Computed values

uncovered (0001) face of ruthenium, N atom (bonded to 2 C and Hf, and to Ru of the surface; one of 3 alike) of intact adsorbed Hf(NEtMe)4, at a coverage of 0.63/nm² | PBEsol ΔSCF on r²SCAN+rVV10 geometries (remark: its lab check passed, but had no case like this) | binding energy of the N 1s photoemission line (zero at the Fermi level, calibrated using one measured line) 398.76 eV
gaseous Mo(NMe2)3⁻, triplet, anion of: tris(dimethylamido)molybdenum | ωB97X-D3(BJ) | q_Hirshfeld(Mo) 0.32 e | Hirshfeld charge on each NMe2 ligand -0.44 e | Hirshfeld atomic spin population of molybdenum 1.86 | Hirshfeld spin population summed over the atoms of each NMe2 ligand 0.05
gas-phase reaction GaMe2(SiH3) → GaMe(SiH3) + Me | PBE0-D3(BJ) (remark: not checked against measurements) | bond dissociation energy at 298 K (as an enthalpy) 297.7 kJ/mol | entropy change of the reaction at 298 K and 1 bar 146 J/(mol K)
zinc-blende SiC (3C, F-43m) containing 4.5×10²⁰ In atoms/cm³ in place of 0.926% of the C atoms, regularly spaced neutral dopants, constrained to the pristine r2SCAN cell, no SO coupling | TASK on r²SCAN geometries (remark: not checked against measurements; one dopant per cell can't show mixed charge states) | no. of free carriers per dopant (host conduction or valence band) 0.00
monoclinic hafnium(IV) oxide, Li_Hf, charge -2, spin 1/2, about C1 symmetry, nucleus: O with 2 Hf at 2.14 to 2.21 Å and 1 Li at 2.18 Å, with the most spin | r²SCAN on HSE06 geometries (remark: this charge is never the stable one; in a test radical the isotropic part was over 25% off the all-electron value) | ¹⁷O A_iso -91.2 MHz | ¹⁷O axial hyperfine parameter b with A∥ = a + 2b -121 MHz
Al(N(CH3)2)Br adsorbed on Al-terminated Al3Ta(110) | optB88-vdW//rev-vdW-DF2 (remark: the same calculation in rev-vdW-DF2 missed its lab check) | E_form (ref. Al(s), HBr(g), CH4(g), NH3(g), H2(g)) -1.41 eV
free-standing defect-free h-BN monolayer with one Co adatom, at 4% biaxial tensile strain, landing site, 72 atoms in the sheet supercell | HSE06+rVV10 on r²SCAN+rVV10 geometries | highest occupied eigenvalue aligned to the electrostatic vacuum potential on the atom's side -3.92 eV | lowest unoccupied eigenvalue aligned to the electrostatic vacuum potential on the atom's side -1.99 eV
a single Ru adatom at an A step (with a square microfacet) of Ag(111) | transition-state theory on r²SCAN+rVV10 (remark: this method missed its lab check on barriers; the adatom is metastable, as it's lower once it enters or rearranges the surface) | rate constant k(25 °C) per path for descent of the step by hopping 15 s⁻¹ | rate constant k(100 °C) per path for descent of the step by hopping 2600 s⁻¹ | rate constant k(250 °C) per path for descent of the step by hopping 920000 s⁻¹ | rate constant k(400 °C) per path for descent of the step by hopping 2.4e+07 s⁻¹
otherwise H-terminated AlN(0001), reaction GaCH3(g) + NH2* → NH(GaH(CH3))* (insertion in a surface bond) at a surface Al atom, H coverage of 3/4 monolayer, adjacent Al-H group, surface supercell of 1.00 nm² | RPBE//r²SCAN+rVV10 (remark: not checked against measurements; a higher saddle may lie on the way; an electron probably moves on adsorption; the surface has already gained unpaired spins; the surface rearranged as it relaxed) | Ea from the adsorbed state 0.91 eV
t-ZrO2:Gd (P42/nmc) with 6.25% Gd on the cation sublattice and 1.56% charge-compensating V_O on the O sublattice, in-plane lattice fixed to the polar phase's (001) plane at +1% biaxial strain, most stable orientation of this phase, one Zr30Gd2O63 special quasirandom structure | PBEsol (remark: the same calculation in r2SCAN+rVV10 missed its lab check; the tetragonal cell has distorted in this method) | total energy relative to the ferroelectric orthorhombic (Pca2_1) film -1.8 meV per formula unit
CuAu-I ordered InGaAs2 in P-4m2, Si on Ga's site next to interstitial H, In and Ga in alternate (001) planes (the real alloy is mostly random), charge 0, Cs symmetry, local vibrational mode: the 3rd highest of 5, a bend or wag of H across its bond to Si | HSE06 at r²SCAN's lattice | vibrational wavenumber in the harmonic approximation using a cell with 64 sites and a single k point 824 cm-1
amorphous Al2O3 with 7.2 OH per nm², reaction [C2H3O2]* + Mo(PhEt)2 → [C2H3O2]Mo(PhEt)* + PhEt (Mo(PhEt)2 = bis(ethylbenzene)molybdenum) at a full inhibitor layer of acetic acid (bound by AcOH + OH* → C2H3O2* + H2O; 5.4 per nm²), 1.11 nm² cell, gas at 10 Pa | transition-state theory on rev-vdW-DF2//r²SCAN+rVV10 (remark: not checked against measurements; an unconfirmed saddle; one patch of a glass that a learned potential made; the reference layer relaxed to a lower form; the slab has a lower form; with estimated vibrations) | log10 of the net turnover frequency in s⁻¹ at 150 °C, neglecting competing reactions -12.0 | log10 of the net turnover frequency in s⁻¹ at 250 °C, neglecting competing reactions -9.9 | log10 of the net turnover frequency in s⁻¹ at 350 °C, neglecting competing reactions -8.5